r2SCAN meta-GGA gives the (100) face of intermetallic Nb$_6$RhAl (space group Pm-3, cubic) a surface energy of 2.4 J m⁻².
r2SCAN meta-GGA gives the (010) face of rhodium silicide (Rh$_5$Si$_3$) (space group Pbam, orthorhombic) a surface energy of 2.0 J m⁻².
r2SCAN meta-GGA predicts that the (110) surface of MgAuZn2 (space group F-43m) has a surface energy of 0.7 J m⁻².
r²SCAN+rVV10 predicts that the (100) face of In$_2$TeSe$_2$ (space group I4$_1$md, tetragonal) has a surface energy of 0.5 J m⁻².
r2SCAN meta-GGA gives the (0001) surface of Mg2WMoN4 (space group P-6m2) (remark: may be polar) a surface energy of 3.7 J m⁻².
r2SCAN meta-GGA predicts that the (001) face of zirconium titanium nitride (ZrTiN$_2$) (space group I4$_1$/amd, tetragonal) has a surface energy of 1.5 J m⁻².
r2SCAN meta-GGA predicts that the (20-21) surface of Ta2V3Si (space group P63/mmc) has a surface energy of 2.8 J m⁻².
r2SCAN meta-GGA predicts that the (111) face of tribarium diantimonide (space group Fddd, orthorhombic) has a surface energy of 0.4 J m⁻².
r2SCAN meta-GGA gives the (100) face of vanadium dioxyfluoride (space group Cc, monoclinic) a surface energy of 0.4 J m⁻².
r²SCAN+rVV10 gives the (100) face of Ga$_3$OCl$_5$ (space group P-1, triclinic) a surface energy of 0.1 J m⁻².
r2SCAN meta-GGA predicts that the (101) face of neighborite (sodium magnesium fluoride) has a surface energy of 0.7 J m⁻².
r2SCAN meta-GGA gives the (211) surface of Zn2SnSiAs4 (space group I-4) a surface energy of 0.8 J m⁻².
r2SCAN meta-GGA gives the (10-11) face of intermetallic Sr$_7$Ag$_3$ (space group P6$_3$mc, hexagonal) a surface energy of 0.5 J m⁻².
r2SCAN meta-GGA gives the (110) face of lanthanum gallium titanium oxide (La$_8$Ga$_2$Ti$_2$O$_{19}$) (space group Pm, monoclinic) a surface energy of 0.8 J m⁻².
r2SCAN meta-GGA gives the (2-1-12) surface of HfTa8Pt8AuAl9 (space group P31m) (remark: may be polar) a surface energy of 2.3 J m⁻².
r2SCAN meta-GGA gives the (210) face of Heusler Co$_2$MnGe a surface energy of 2.2 J m⁻².
r2SCAN meta-GGA gives the (107) face of intermetallic Ta$_2$VRe$_2$ (space group I4/mmm, tetragonal) a surface energy of 3.4 J m⁻².
r2SCAN meta-GGA predicts that the (201) surface of SiO2 (space group Pm) (remark: may be polar) has a surface energy of 2.2 J m⁻². In the lab, SiO2 (amorphous) shows a mean surface energy of 0.26 J/m² (siloxane (Si-O-Si) surface).
r2SCAN meta-GGA predicts that the (10-1) face of LiSr$_3$Y$_3$Sn$_5$O$_{18}$ (space group P2$_1$/m, monoclinic) has a surface energy of 0.8 J m⁻².
r2SCAN meta-GGA gives the (211) surface of In3SiS4 (space group I-43m) (remark: perhaps lowered by a distortion) a surface energy of 0.1 J m⁻².
r²SCAN+rVV10 predicts that the (20-1) surface of Fe2Se3S (space group P21) (no spin) has a surface energy of 1.4 J m⁻².
r²SCAN+rVV10 gives the (11-20) surface of ZnMoN2 (space group P63mc) a surface energy of 2.8 J m⁻².
r2SCAN meta-GGA gives the (001) face of intermetallic HfZrCu$_2$ (space group P4mm, tetragonal) a surface energy of 1.8 J m⁻².
r2SCAN meta-GGA gives the (100) surface of Ta3Sb (space group Pm-3n) a surface energy of 2.4 J m⁻².
r2SCAN meta-GGA predicts that the (111) face of gallium tin antimonide (Ga$_4$SnSb$_3$) (space group I-42m, tetragonal) has a surface energy of 0.6 J m⁻².
r²SCAN+rVV10 gives the (053) face of Zn$_3$Sn$_2$P$_4$Te (space group F222, orthorhombic) a surface energy of 0.9 J m⁻².
r2SCAN meta-GGA gives the (331) face of Cd$_4$SeS$_3$ (space group P-43m, cubic) a surface energy of 0.6 J m⁻².
r2SCAN meta-GGA gives the (113) surface of RhGa3 (space group Cmcm) a surface energy of 1.1 J m⁻².
r2SCAN meta-GGA gives the (210) face of intermetallic LaRuSn$_3$ (space group Pm-3n, cubic) a surface energy of 1.0 J m⁻².
r2SCAN meta-GGA predicts that the (110) face of silver phosphate (space group P-43n, cubic) has a surface energy of 0.5 J m⁻².
r²SCAN+rVV10 gives the (001) face of iridium telluride (IrTe$_3$) (space group Pnnm, orthorhombic) (remark: may be polar) a surface energy of 0.7 J m⁻².
r2SCAN meta-GGA predicts that the (0001) surface of LiCuSb (space group P-6m2) has a surface energy of 0.4 J m⁻².